First-principles data

With RPBE on rescaled rev-vdW-DF2 geometries, we obtain for a single As_Si defect 1.5 Å beneath the Si-terminated IrSi(011) surface (crystal axes b, a, c in order of increasing length) (remark: the same calculation in rev-vdW-DF2 missed its lab check on pure metals) a substitution energy (As taken from gaseous AsH3 minus 3/2 H2, Si returned to solid Si) of 0.59 eV.
With DD-r2SCAN, we obtain for substitutional Se on the O site in InGaZnO4 (#10) (cations ordered, O site, first shell of 2 Ga + 2 Zn with mean distance 2.03 Å, m_tot = 1 μB at q = +1 and 0 μB at q = 0, metastable (not lowest-energy) state at q = 0) (remark: one charge is never the lowest (negative U)) a mass-weighted displacement ΔQ between the charge states (+1/0) of 2.80 amu^½ Å and a largest displacement of an atom between the charge states (+1/0) of 0.22 Å.
With HSE06, we obtain for Al on Si's site next to F on O's site in α-quartz SiO2 (P3221) (charge -1, spin 1/2, about C1 symmetry, nucleus: O with 2 Si at 1.60 to 1.65 Å, 1.65 Å from the atom with the most spin) (remark: this charge is never the stable one) a net p spin on the atom (in its PAW sphere) of 0.014 electrons.
Calculations on a single Cl-for-Ni substitution (site depth 4.4 Å) in Ni-terminated δ-Ni2Si(100) (crystal axes b, a, c in order of increasing length) with r2SCAN+rVV10 on rescaled rev-vdW-DF2 geometries (remark: the same calculation in rev-vdW-DF2 missed its lab check on pure metals; the clean slab may be magnetic; metastable, as a structure with a displaced host atom lies lower) yield a substitution energy (Cl taken from gaseous HCl minus ½ H2, Ni returned to ferromagnetic solid Ni) of 5.48 eV.